Crystal	Case	Theory	Remark	Result
gaseous RuEt(CO)	name: carbonyl(ethyl)ruthenium	binary-encounter-Bethe (BEB) theory on G0W0 levels//ωB97X-D3(BJ)	not checked against measurements	peak electron-impact TICS 17.2 Å²; electron energy at the ionization cross section maximum 73 eV
gaseous SiCpCl	name: chloro(cyclopentadienyl)silicon	binary-encounter-Bethe (BEB) theory on Hartree-Fock orbitals with an ωB97M-V threshold	this method missed its lab check	peak electron-impact TICS 17.1 Å²
gaseous Si(NH2)(NMe2)2	name: amidobis(dimethylamido)silicon	binary-encounter-Bethe (BEB) theory on G0W0 levels//ωB97X-D3(BJ)	this method missed its lab check	peak electron-impact TICS 24.0 Å²
gaseous SnH2(NH3)	name: amminedihydridotin	binary-encounter-Bethe (BEB) theory on Hartree-Fock orbitals with an ωB97M-V threshold	this method missed its lab check	peak electron-impact TICS 8.93 Å²
gaseous SiMe3(nPr)	name: trimethyl(propyl)silane	binary-encounter-Bethe (BEB) theory on G0W0 levels//ωB97X-D3(BJ)	this method missed its lab check	peak electron-impact TICS 22.3 Å²
gaseous CrMe2	name: dimethylchromium	binary-encounter-Bethe (BEB) theory on G0W0 levels//ωB97X-D3(BJ)	not checked against measurements	peak electron-impact TICS 11.8 Å²; electron energy at the ionization cross section maximum 73 eV
gaseous AsEt3	name: triethylarsine	binary-encounter-Bethe (BEB) theory on Hartree-Fock orbitals with an ωB97M-V threshold	this method missed its lab check	peak electron-impact TICS 20.7 Å²
gaseous BH3(NH3)	name: amminetrihydridoboron	binary-encounter-Bethe (BEB) theory on G0W0 levels//ωB97X-D3(BJ)	this method missed its lab check	peak electron-impact TICS 6.77 Å²
gaseous Zn(allyl)	name: (allyl)zinc	binary-encounter-Bethe (BEB) theory on G0W0 levels//ωB97X-D3(BJ)	this method missed its lab check	peak electron-impact TICS 11.8 Å²
gaseous CH2=C=CH2	name: allene	binary-encounter-Bethe (BEB) theory on G0W0 levels//ωB97X-D3(BJ)	this method missed its lab check	peak electron-impact TICS 7.50 Å²
gaseous Au(CNMe)	name: (methyl isocyanide)gold	binary-encounter-Bethe (BEB) theory on G0W0 levels//ωB97X-D3(BJ)	not checked against measurements	peak electron-impact TICS 14.4 Å²; electron energy at the ionization cross section maximum 72 eV
gaseous MoOCl	name: chlorooxomolybdenum	binary-encounter-Bethe (BEB) theory on G0W0 levels//ωB97X-D3(BJ)	not checked against measurements	peak electron-impact TICS 10.0 Å²; electron energy at the ionization cross section maximum 75 eV